DFT results

With harmonic transition-state theory on rev-vdW-DF2, we obtain for the dissociation of adsorbed CH<sub>3</sub>CH(CH<sub>3</sub>)OH into adsorbed CH<sub>3</sub>CH(CH<sub>2</sub>)OH and H on C<sub>2</sub>H<sub>5</sub>-precovered Ru(0001) (4.9 C<sub>2</sub>H<sub>5</sub> per nm²) (in-plane cell area 1.02 nm²) (remark: this method missed its lab check on clean surfaces' barriers; the layer has a lower arrangement that the search missed; the search may have missed a lower arrangement of the layer; any barrier to entering the layer is left out; may be too fast, as any rise to the separated fragments isn't counted) a log10 γ (reaction probability per gas-phase collision with the surface, no blocking by the layer, 300 °C) of -6.9.
Calculations on the reaction SiH2Cl2* → SiHCl2* + H* on Si-terminated tetragonal WSi2(112) precovered with 12.9 O per nm² (1.24 nm² cell) with harmonic transition-state theory on r²SCAN+rVV10//rev-vdW-DF2 (remark: the same calculation in rev-vdW-DF2 missed its lab check on clean surfaces' barriers; the barrier may be too high, as the path starts above the reactants' lowest state; the surface itself rearranges; the layer rearranges into a higher form than its reference, and a lower one may exist; may include a further rebuilding of the surface) yield a log10 γ (reaction probability per gas-phase collision with the surface, no blocking by the layer, 300 °C) of -16.9.
With harmonic transition-state theory on RPBE//rev-vdW-DF2, we obtain for Si<sub>2</sub>H<sub>6</sub>* dissociation into SiH<sub>3</sub>SiH<sub>2</sub>* and H* on Si-terminated NbSi<sub>2</sub>(10-12) with 6.5 preadsorbed Br atoms per nm² (in-plane cell area 1.53 nm²) (remark: the saddle has no imaginary mode on a rigid slab; the surface itself rearranges; any barrier to entering the layer is left out; DFT didn't follow the whole path) a log10 γ (reaction probability per gas-phase collision with the surface, no blocking by the layer, 300 °C) of -16.4.
With harmonic transition-state theory on rev-vdW-DF2, we obtain for the reaction SiH3Cl* → SiH2Cl* + H* on Ni/Si-terminated NiSi(111) precovered with 6.9 Cl per nm² (1.16 nm² cell) (remark: this method missed its lab check on clean surfaces' barriers; any barrier to entering the layer is left out) a log10 γ (reaction probability per gas-phase collision with the surface, no blocking by the layer, 300 °C) of -5.9.